Computed values

Within DFT-PBEsol, the (100) surface plane of W-Fe-Ir compound WFeIr2 [#139] (3.8 Å thick film) is found to have an average nearest-neighbour interatomic distance of 2.523 angstrom, a distance between the top and bottom atomic planes of the slab of 1.861 angstrom and a shortest interatomic distance of 2.500 angstrom.

Within DFT-r2SCAN, the (101) surface plane of Ta-Mo compound Ta3Mo4 [#139] (9.5 Å thick film) is found to have an average nearest-neighbour interatomic distance of 2.652 angstrom, a distance between the top and bottom atomic planes of the slab of 8.784 angstrom and a shortest interatomic distance of 2.565 angstrom.

The (100) surface plane of Ba2Cu3O5 (barium copper oxide) [#65] (7.9 Å thick film) was studied in DFT-r2SCAN, where its average nearest-neighbour interatomic distance equals 2.005 angstrom, its distance between the top and bottom atomic planes of the slab equals 6.424 angstrom and its shortest interatomic distance equals 1.796 angstrom.

Within DFT-r2SCAN, the (110) surface plane of Pd3Se4 (palladium selenide) [#12] (10.9 Å thick film) is found to have an average nearest-neighbour interatomic distance of 2.491 angstrom, a distance between the top and bottom atomic planes of the slab of 9.497 angstrom and a shortest interatomic distance of 2.436 angstrom.

The (11-20) surface of SrAuAs [P63/mmc] (4.5 Å film) was studied in DFT-r2SCAN, where its average nearest-neighbour interatomic distance equals 2.689 angstrom, its distance between the top and bottom atomic planes of the slab equals 2.414 angstrom and its shortest interatomic distance equals 2.516 angstrom.

The (001) surface plane of Mn-Fe compound Mn2Fe [#15] (7.8 Å thick film) was studied in DFT-r2SCAN, where its average nearest-neighbour interatomic distance equals 2.304 angstrom, its distance between the top and bottom atomic planes of the slab equals 5.761 angstrom and its shortest interatomic distance equals 2.292 angstrom.

The (10-10) surface plane of Ba-Mg-Sn compound Ba2MgSn6 [#164] (6.0 Å thick film) was studied in DFT-r2SCAN, where its average nearest-neighbour interatomic distance equals 3.074 angstrom, its distance between the top and bottom atomic planes of the slab equals 4.498 angstrom and its shortest interatomic distance equals 2.900 angstrom.

Within DFT-r2SCAN, the (11-20) surface plane of Ni3GeSi [#187] (5.7 Å thick film) is found to have an average nearest-neighbour interatomic distance of 2.321 angstrom, a distance between the top and bottom atomic planes of the slab of 3.993 angstrom and a shortest interatomic distance of 2.175 angstrom.

The (110) surface plane of Pt-Au-Zn compound Pt3AuZn2 [#123] (10.1 Å thick film) was studied in DFT-r2SCAN, where its average nearest-neighbour interatomic distance equals 2.637 angstrom, its distance between the top and bottom atomic planes of the slab equals 8.225 angstrom and its shortest interatomic distance equals 2.547 angstrom.

Within DFT-PBEsol, the (100) surface plane of Co-Pt-Ni compound Co2Pt2Ni3 [#12] (12.0 Å thick film) is found to have an average nearest-neighbour interatomic distance of 2.490 angstrom, a distance between the top and bottom atomic planes of the slab of 11.12 angstrom and a shortest interatomic distance of 2.448 angstrom.

The (110) surface plane of Mo-Pt-Pd compound MoPtPd [#44] (11.2 Å thick film) was studied in DFT-r2SCAN, where its average nearest-neighbour interatomic distance equals 2.652 angstrom, its distance between the top and bottom atomic planes of the slab equals 9.185 angstrom and its shortest interatomic distance equals 2.527 angstrom.

The (001) surface of InAlTe3 [P21/c] (11.1 Å film) was studied in DFT-r2SCAN, where its average nearest-neighbour interatomic distance equals 2.618 angstrom, its distance between the top and bottom atomic planes of the slab equals 10.12 angstrom and its shortest interatomic distance equals 2.504 angstrom.

Within DFT-r2SCAN, the (100) surface plane of Au-Ag compound AuAg8 [#139] (12.9 Å thick film) is found to have an average nearest-neighbour interatomic distance of 2.847 angstrom, a distance between the top and bottom atomic planes of the slab of 11.41 angstrom and a shortest interatomic distance of 2.820 angstrom.

A 2D sheet of Ni2AsSe2 [#194] (2L) was studied in r2SCAN+D3(BJ), where its average nearest-neighbour interatomic distance equals 2.372 angstrom, its geometric thickness (center to center of the outermost atoms) equals 12.37 angstrom and its mean interlayer distance equals 7.547 angstrom.

Within DFT-r2SCAN, the (100) surface plane of Ti-Zn-Ga compound Ti5ZnGa2 [#139] (6.0 Å thick film) is found to have an average nearest-neighbour interatomic distance of 2.719 angstrom, a distance between the top and bottom atomic planes of the slab of 4.270 angstrom and a shortest interatomic distance of 2.674 angstrom.

The (11-20) surface plane of InGa2AlO6 (indium gallium aluminum oxide) [#148] (7.8 Å thick film) was studied in DFT-HSE06, where its average nearest-neighbour interatomic distance equals 1.868 angstrom, its distance between the top and bottom atomic planes of the slab equals 7.337 angstrom and its shortest interatomic distance equals 1.766 angstrom.

Within DFT-r2SCAN, the (11-20) surface plane of C40 TaSi2 [#181] (10.3 Å thick film) is found to have an average nearest-neighbour interatomic distance of 2.545 angstrom, a distance between the top and bottom atomic planes of the slab of 9.369 angstrom and a shortest interatomic distance of 2.451 angstrom.

The (11-20) surface of V4AuSiC2 [P-6m2] (4.4 Å film) was studied in DFT-r2SCAN, where its average nearest-neighbour interatomic distance equals 2.086 angstrom, its distance between the top and bottom atomic planes of the slab equals 3.540 angstrom and its shortest interatomic distance equals 1.918 angstrom.

Within DFT-PBEsol, the (100) surface plane of Sr-Pd-In-Sn compound SrPd2InSn [#129] (9.3 Å thick film) is found to have an average nearest-neighbour interatomic distance of 2.739 angstrom, a distance between the top and bottom atomic planes of the slab of 7.755 angstrom and a shortest interatomic distance of 2.636 angstrom.

The (010) surface plane of Sc2S3 (scandium sulfide) [#15] (21.7 Å thick film) was studied in DFT-HSE06, where its average nearest-neighbour interatomic distance equals 2.501 angstrom, its distance between the top and bottom atomic planes of the slab equals 20.07 angstrom and its shortest interatomic distance equals 2.399 angstrom.

Within DFT-PBEsol, a film, in (100) orientation, of BaAg2GaGe (barium silver gallium germanide) (approximately 9 Å thick, indexed in the ordered unit cell, with Cu on the outermost Ag sites) is found to have an average nearest-neighbour interatomic distance of 2.598 angstrom, a geometric thickness (center to center of the outermost atoms) of 8.046 angstrom and a distance from a substituted site to the nearest host atom in the film of 2.319 angstrom.

Within DFT-r2SCAN, the (100) surface plane of Ta-Mo compound Ta3Mo [#51] (4.6 Å thick film) is found to have an average nearest-neighbour interatomic distance of 2.654 angstrom, a distance between the top and bottom atomic planes of the slab of 2.289 angstrom and a shortest interatomic distance of 2.580 angstrom.

The (110) surface plane of Mg-Sc-Ir-Ni compound MgScIrNi [#216] (8.8 Å thick film) was studied in DFT-r2SCAN, where its average nearest-neighbour interatomic distance equals 2.605 angstrom, its distance between the top and bottom atomic planes of the slab equals 7.048 angstrom and its shortest interatomic distance equals 2.523 angstrom.

Within DFT-r2SCAN, the (001) surface of AuZn [P213] (5.0 Å film) is found to have an average nearest-neighbour interatomic distance of 2.505 angstrom, a distance between the top and bottom atomic planes of the slab of 2.922 angstrom and a shortest interatomic distance of 2.505 angstrom.